A (100) slab of LaIr2GeSi [I4mm] (12.4 Å slab) was studied in PET-OMAD-S (machine-learned potential), where its surface energy per unit area equals 1.71 J m-2. A (10-10) slab of CoNi3 [R-3m] (6.4 Å slab) was studied in PET-OMat-S (machine-learned potential), where its surface energy per unit area equals 2.42 J m-2.